Calculated properties

formula & space group & method & result \\
\hline
CrAl$_2$Bi$_8$Si$_9$O$_{36}$ & Pm, No. 6 & r2SCAN & shear modulus G 39 GPa; E 96 GPa \\
In$_2$Hf$_5$B$_8$ & C2/m, No. 12 & r2SCAN & elongation of the equilibrium crystal shape 1.01; particle flatness (Wulff model) 7.97; surface area fraction of the dominant form on the equilibrium crystal shape 81 %; Wulff-averaged surface energy 0.71 J m⁻²; sphericity Ψ of the equilibrium particle shape 0.49 \\